Calculated properties

Calculations on Au2NiSn (R3m) (+3.6% shear strain between [1-100] and [0001]) with HSE06 hybrid DFT yield a density of states within about 0.2 eV of the Fermi level of 0.379 states/eV per atom, a mean Fermi velocity of 8.636 10⁵ m/s, an energy relative to the unstrained cell of 0.778 meV/atom and a shear stress of 0.458 GPa.